Calculated properties

KN3 (P4/mmm, tetragonal) by DFT (r2SCAN) -> hole effective mass (harmonic mean over directions) 2.003 m0